Computed values

Task: estimate the a dielectric-dependent hybrid + SOC result for β-(Al0.375Ga0.625)2O3/β-(Al0.75Ga0.25)2O3, pseudomorphic on β-(Al0.375Ga0.625)2O3(001).
Answer: conduction band discontinuity ΔEc (positive if higher in β-(Al0.75Ga0.25)2O3) 0.669 eV, computed band gap of β-(Al0.375Ga0.625)2O3 5.94 eV and computed band gap of β-(Al0.75Ga0.25)2O3 6.83 eV

Task: estimate the HSE06 + SOC result for GaAs/Al0.0625Ga0.9375As on In0.28125Ga0.71875As(001).
Answer: conduction band discontinuity ΔEc (positive if higher in Al0.0625Ga0.9375As) 0.0357 eV, valence band discontinuity ΔEv (positive if higher in GaAs) 0.0384 eV, computed band gap of GaAs 0.992 eV and computed band gap of Al0.0625Ga0.9375As 1.07 eV

Q: What does a dielectric-dependent hybrid + SOC give for K0.5Ag0.5NbO3/Sr0.5Pb0.5TiO3 on KTa0.5Sb0.5O3(001) (remark: this method failed a lab check: barrier for electrons)?
A: The conduction band discontinuity ΔEc (positive if higher in Sr0.5Pb0.5TiO3) is 0.522 eV.

Task: estimate the HSE06 + SOC result for In0.25Al0.25Ga0.5As/Zn0.125Mg0.875S0.0625Se0.9375, pseudomorphic on In0.25Ga0.75As(110) (remark: this method failed a lab check: barrier for electrons).
Answer: conduction band discontinuity ΔEc (positive if higher in Zn0.125Mg0.875S0.0625Se0.9375) 0.362 eV

Task: estimate the HSE06 + SOC result for InGaAs (In fraction 0.625)/In0.125Al0.75Ga0.125As0.875P0.125, pseudomorphic on InP(110).
Answer: conduction band discontinuity ΔEc (positive if higher in In0.125Al0.75Ga0.125As0.875P0.125) 0.732 eV, valence band discontinuity ΔEv (positive if higher in In0.625Ga0.375As) 0.341 eV, computed band gap of In0.625Ga0.375As 0.553 eV and computed band gap of In0.125Al0.75Ga0.125As0.875P0.125 1.63 eV

Q: What does HSE06 + SOC give for Al0.1875Ga0.8125N/In0.125Al0.3125Ga0.5625N on Al0.1875Ga0.8125N(0001)?
A: The conduction band discontinuity ΔEc (positive if higher in In0.125Al0.3125Ga0.5625N) is -0.229 eV, the computed band gap of Al0.1875Ga0.8125N is 3.60 eV and the computed band gap of In0.125Al0.3125Ga0.5625N is 3.25 eV.

Q: What does HSE06 + SOC give for SiSn (Sn fraction 0.125)/Si, pseudomorphic on Si(001)?
A: The conduction band discontinuity ΔEc (positive if higher in Si) is 0.0326 eV, the valence band discontinuity ΔEv (positive if higher in Si0.875Sn0.125) is 0.490 eV, the computed band gap of Si0.875Sn0.125 is 0.600 eV and the computed band gap of Si is 1.12 eV.

Q: What does HSE06 + SOC give for Si/SiGe (Ge fraction 0.3125), pseudomorphic on Si(110)?
A: The conduction band discontinuity ΔEc (positive if higher in Si0.6875Ge0.3125) is 0.0655 eV, the valence band discontinuity ΔEv (positive if higher in Si) is -0.341 eV, the computed band gap of Si is 1.12 eV and the computed band gap of Si0.6875Ge0.3125 is 0.848 eV.

Q: What does HSE06 + SOC give for GaAs/AlAs0.3125P0.6875 on GaP0.75Sb0.25(001)?
A: The conduction band discontinuity ΔEc (positive if higher in AlAs0.3125P0.6875) is -0.285 eV, the valence band discontinuity ΔEv (positive if higher in GaAs) is 0.891 eV, the computed band gap of GaAs is 1.36 eV and the computed band gap of AlAs0.3125P0.6875 is 1.96 eV.

Task: estimate the HSE06 + SOC result for MgZnO (Mg fraction 0.125)/Mg0.25Cd0.125Zn0.625O, pseudomorphic on GaN(10−10).
Answer: conduction band discontinuity ΔEc (positive if higher in Mg0.25Cd0.125Zn0.625O) -0.147 eV, computed band gap of Mg0.125Zn0.875O 2.74 eV and computed band gap of Mg0.25Cd0.125Zn0.625O 2.71 eV

Q: What does a dielectric-dependent hybrid + SOC give for BaSn0.5Ge0.5O3/LaScO3, pseudomorphic on BaSn0.5Ge0.5O3(001) (remark: this method failed a lab check: barrier for electrons)?
A: The conduction band discontinuity ΔEc (positive if higher in LaScO3) is 4.44 eV.

Task: estimate the HSE06 + SOC result for HgCdS (Hg fraction 0.1875)/HgMgSe (Hg fraction 0.1875), pseudomorphic on InP(001).
Answer: conduction band discontinuity ΔEc (positive if higher in Hg0.1875Mg0.8125Se) 0.739 eV, valence band discontinuity ΔEv (positive if higher in Hg0.1875Cd0.8125S) -0.0107 eV, computed band gap of Hg0.1875Cd0.8125S 1.73 eV and computed band gap of Hg0.1875Mg0.8125Se 2.46 eV

Q: What does HSE06 + SOC give for Ge/ZnMgSe (Zn fraction 0.875), pseudomorphic on Ge(110) (remark: this method failed a lab check: barrier for electrons)?
A: The conduction band discontinuity ΔEc (positive if higher in Zn0.875Mg0.125Se) is 0.0599 eV.

Task: estimate the HSE06 + SOC result for In0.125Ga0.875As/AlAs0.75Sb0.25 on GaAs(001).
Answer: conduction band discontinuity ΔEc (positive if higher in AlAs0.75Sb0.25) 0.177 eV, valence band discontinuity ΔEv (positive if higher in In0.125Ga0.875As) 0.139 eV, computed band gap of In0.125Ga0.875As 1.09 eV and computed band gap of AlAs0.75Sb0.25 1.41 eV

Task: estimate the HSE06 + SOC result for Si0.125Ge0.8125Sn0.0625/SiGe (Ge fraction 0.96875), pseudomorphic on Ge(001).
Answer: conduction band discontinuity ΔEc (positive if higher in Si0.03125Ge0.96875) -0.0213 eV, valence band discontinuity ΔEv (positive if higher in Si0.125Ge0.8125Sn0.0625) 0.0153 eV, computed band gap of Si0.125Ge0.8125Sn0.0625 0.739 eV and computed band gap of Si0.03125Ge0.96875 0.733 eV

Task: estimate the HSE06 + SOC result for AlAsP (P fraction 0.25)/In0.3125Al0.6875As0.625P0.375, pseudomorphic on GaAs(001).
Answer: conduction band discontinuity ΔEc (positive if higher in In0.3125Al0.6875As0.625P0.375) 0.171 eV, valence band discontinuity ΔEv (positive if higher in AlAs0.75P0.25) -0.187 eV, computed band gap of AlAs0.75P0.25 1.94 eV and computed band gap of In0.3125Al0.6875As0.625P0.375 1.92 eV

Q: What does HSE06 + SOC give for InGaP (In fraction 0.5)/In0.125Al0.375Ga0.5P, pseudomorphic on GaAs(001)?
A: The conduction band discontinuity ΔEc (positive if higher in In0.125Al0.375Ga0.5P) is -0.107 eV, the valence band discontinuity ΔEv (positive if higher in In0.5Ga0.5P) is 0.0586 eV, the computed band gap of In0.5Ga0.5P is 1.94 eV and the computed band gap of In0.125Al0.375Ga0.5P is 1.89 eV.

Task: estimate the HSE06 + SOC result for CdSe/MgS0.4375Te0.5625 on GaSb(001).
Answer: conduction band discontinuity ΔEc (positive if higher in MgS0.4375Te0.5625) 1.50 eV, valence band discontinuity ΔEv (positive if higher in CdSe) 0.00929 eV, computed band gap of CdSe 1.39 eV and computed band gap of MgS0.4375Te0.5625 2.89 eV

Q: What does HSE06 + SOC give for Ge/SiGe (Ge fraction 0.65625), pseudomorphic on Ge0.875Sn0.125(001)?
A: The conduction band discontinuity ΔEc (positive if higher in Si0.34375Ge0.65625) is -0.155 eV, the valence band discontinuity ΔEv (positive if higher in Ge) is 0.162 eV, the computed band gap of Ge is 0.401 eV and the computed band gap of Si0.34375Ge0.65625 is 0.408 eV.

Q: What does HSE06 + SOC give for Al0.125Ga0.875As0.875Sb0.125/GaAs0.875Sb0.125 on GaAs0.875Sb0.125(001)?
A: The conduction band discontinuity ΔEc (positive if higher in GaAs0.875Sb0.125) is -0.143 eV, the valence band discontinuity ΔEv (positive if higher in Al0.125Ga0.875As0.875Sb0.125) is -0.0657 eV, the computed band gap of Al0.125Ga0.875As0.875Sb0.125 is 1.20 eV and the computed band gap of GaAs0.875Sb0.125 is 0.993 eV.

Q: What does a dielectric-dependent hybrid + SOC give for SrTiO3/Ba0.5Ca0.5TiO3, pseudomorphic on Ba0.5Ca0.5TiO3(001) (remark: this method failed a lab check: barrier for electrons)?
A: The conduction band discontinuity ΔEc (positive if higher in Ba0.5Ca0.5TiO3) is -0.102 eV.

Task: estimate the HSE06 + SOC result for GaAs/Al0.25Ga0.75As0.5625Sb0.4375 on GaAs(001).
Answer: conduction band discontinuity ΔEc (positive if higher in Al0.25Ga0.75As0.5625Sb0.4375) 0.302 eV, valence band discontinuity ΔEv (positive if higher in GaAs) -0.480 eV, computed band gap of GaAs 1.30 eV and computed band gap of Al0.25Ga0.75As0.5625Sb0.4375 1.13 eV

Task: estimate the a dielectric-dependent hybrid + SOC result for PbZr0.75Ti0.25O3/BaZrO3, pseudomorphic on BaZrO3(001) (remark: this method failed a lab check: barrier for electrons).
Answer: conduction band discontinuity ΔEc (positive if higher in BaZrO3) 1.08 eV

Q: What does HSE06 + SOC give for InAs0.1875Sb0.8125/InAs0.3125Sb0.6875 on InP0.125Sb0.875(001) (remark: a layer has next to no gap)?
A: The conduction band discontinuity ΔEc (positive if higher in InAs0.3125Sb0.6875) is -0.123 eV, the valence band discontinuity ΔEv (positive if higher in InAs0.1875Sb0.8125) is 0.0147 eV, the computed band gap of InAs0.1875Sb0.8125 is -0.0218 eV and the computed band gap of InAs0.3125Sb0.6875 is -0.130 eV.